First-principles data

| Compound | Symmetry | Theory | G-modulus [GPa] | Young's modulus of elasticity [GPa] | Poisson's ratio (μ) | Crystallographic density D_x [g/cm3] | Bulk modulus under hydrostatic loading [GPa] | A_U |
|---|---|---|---|---|---|---|---|---|
| Zn2SeS | P3m1 | r²SCAN | 32.0 | 83.5 | 0.30 | 4.75 | 70.7 | 0.23 |
| Ag2GaAl | Pmm2 | r²SCAN | 35.3 | 94.2 | 0.33 | 7.82 | 94.2 | 0.27 |